DFT results

rev-vdW-DF2 gives a two-dimensional crystal of tungsten disulphide a cell parameter a of 3.169 angstrom, a mean nearest-neighbour distance of 2.416 angstrom and a thickness between the outermost atoms of 3.155 angstrom.

PBE+D3(BJ) gives a two-dimensional crystal of Zn2PBr (two monolayers in the same orientation, bromine above bromine) a cell parameter a of 3.978 angstrom, a mean nearest-neighbour distance of 2.364 angstrom, a thickness between the outermost atoms of 10.38 angstrom and a centre-to-centre interlayer spacing of 6.746 angstrom.

PBE+D3(BJ) gives a two-dimensional crystal of TaSSe a cell parameter a of 3.375 angstrom, a mean nearest-neighbour distance of 2.514 angstrom and a thickness between the outermost atoms of 3.244 angstrom.

PBEsol gives CdHgTe2 (space group No. 156) a cell parameter a of 4.603 angstrom, a c-axis lattice parameter of 7.542 angstrom, a theoretical density of 6.817 g/cc, a mean nearest-neighbour distance of 2.820 angstrom and an average distance from Cd to its 4 nearest neighbors of 2.819 angstrom.